Calculated properties

Within HSE06, an O-vacancy defect with 2 added H near the interface of amorphous SiO2 on amorphous InGaZnO4, model 2 (depth in a-InGaZnO4 = 1.3 Å, relative to interface 2) (remark: one site in one model; shallow levels aren't counted; the passivant doesn't stay bonded at the defect) is found to have a stable charge state q at E_F = E_V (amorphous InGaZnO4) of 4 e and a stable charge state at the CBM of amorphous InGaZnO4 of 2 e.
Within r²SCAN, oxygen-vacancy–nitrogen complex near the interface of an amorphous Al2O3 film on amorphous InGaZnO4 (depth in a-InGaZnO4 = 2.4 Å, relative to interface 1) (remark: one site in one model; shallow levels aren't counted; includes a wider rearrangement of the stack; its depth differs with its charge) is found to have a stable charge state q at E_F = E_V (amorphous InGaZnO4) of 3 e and a stable charge state at the CBM of amorphous InGaZnO4 of -1 e.